First-principles data

CuAlSiSe4 in I-4, tetragonal by r²SCAN (remark: without LO-TO splitting) -> highest phonon wavenumber at q = 0 (without LO–TO splitting) 417 cm⁻¹
Tl3(CO3)F in P63/m, hexagonal by r²SCAN -> calculated bandgap 2.94 eV
In2AlN3 in Cmc21, orthorhombic by r²SCAN -> centre wavenumber of the strongest Raman band 482 cm⁻¹, percentage share of the strongest Raman line in the spectrum's area 17, Raman efficiency of the strongest peak 130 ×10⁻⁹ per cm per sr, summed Raman efficiency ΣS_i (all peaks) 780 ×10⁻⁹ per cm per sr, directionally averaged high-frequency permittivity 6.09
YAgS2 in P3m1, trigonal, mobile holes (h⁺) by r²SCAN+SOC -> Seebeck coefficient (1e+18 cm⁻³ doping, 300 K) 648 uV/K, Seebeck coefficient (1e+19 cm⁻³ doping, 300 K) 450 uV/K, Seebeck coefficient (1e+20 cm⁻³ doping, 300 K) 254 uV/K, Seebeck coefficient (1e+21 cm⁻³ doping, 300 K) 81 uV/K
MgTiF6 in Fm-3m by HSE06 -> clamped-ion dielectric permittivity ε(∞) 2.06, refractive index n 1.43, birefringence magnitude 0.000, R (below Eg) 0.032, electronic polarizability 7.06 Å³ per formula unit
TlSmSe2 in R-3m, rhombohedral by r²SCAN and r²SCAN+rVV10 -> max. polar LO freq. 197 cm⁻¹
zirconium germanate in I41/amd, tetragonal, mobile holes (h⁺) by r²SCAN+SOC -> Seebeck coefficient (1e+18 cm⁻³ doping, 600 K) 806 uV/K, Seebeck coefficient (1e+19 cm⁻³ doping, 600 K) 608 uV/K, Seebeck coefficient (1e+20 cm⁻³ doping, 600 K) 411 uV/K, Seebeck coefficient (1e+21 cm⁻³ doping, 600 K) 222 uV/K
SrLa2S2F4 in I4/mmm, tetragonal by r²SCAN -> r.m.s. amplitude of thermal vibration of Sr along the c-axis at T = 298 K 0.082 Å, root-mean-square displacement of strontium perpendicular to the c axis at 298 K 0.076 Å, r.m.s. amplitude of thermal vibration of La along the c-axis at T = 298 K 0.079 Å, root-mean-square displacement of lanthanum perpendicular to the c axis at 298 K 0.073 Å, r.m.s. amplitude of thermal vibration of S along the c-axis at T = 298 K 0.083 Å, root-mean-square displacement of sulfur perpendicular to the c axis at 298 K 0.083 Å